Simulation summary

Crystal & Space group & Case & Functional & Result \\
\hline
W$_{3}$Se$_{2}$Te$_{4}$ & P3m1, No. 156 & uniaxial strain ∥ [1$\bar{1}$00]: -0.8% & rev-vdW-DF2 & volume 24 Å³ per atom \\
TiVO4 & I-4m2 & - & AM05 & density of states within about 0.2 eV of the Fermi level 0.529 states/eV per atom; spin polarisation near the Fermi level 89.18 %; largest spin moment on one atom 0.901 μB \\
monoclinic benzene (C$_{6}$H$_{6}$) & - & at p = 1 GPa & DFT-LDA & mean electron effective mass 1.07 electron masses \\
SrTl2As2 & R-3m & - & vdW-DF3-opt2 & volume 30 Å³ per atom \\
Hf4ZnGaN2 & P-6m2 & - & WC & density of states within about 0.2 eV of the Fermi level 0.308 states/eV per atom \\
Mn$_{2}$GeCl$_{6}$ & P$\bar{3}$1m, No. 162 & - & rev-vdW-DF2 & elastic constant C44 6.28 GPa; largest spin moment on one atom 4.421 μB; magnetocrystalline anisotropy (positive for an easy axis) 0.005 meV/atom; magnetocrystalline anisotropy per volume (positive for an easy axis) 0.035 MJ/m³; orbital moment of the most magnetic element 0.004 μB; Poisson's ratio (Hill average) 0.286 \\
BiFeO3 & P4mm & +3% uniaxial strain along [100], other dimensions held & rev-vdW-DF2 & mean electron effective mass 1.96 electron masses \\
VRuCoIn & P4mm & - & PET-OMat-S (machine-learned potential) & shear modulus (Hill average) 73.88 GPa; Young's modulus (Hill average) 193.1 GPa; elastic constant C11 287.5 GPa; elastic constant C12 102.7 GPa; elastic constant C13 134.3 GPa; elastic constant C33 198.2 GPa \\